formula & space group & case & method & calculated band gap [eV] \\
\hline
Hf2TiNi2 & Immm & (001) surface, 12.6 Å film & r2SCAN meta-GGA & 0.00 \\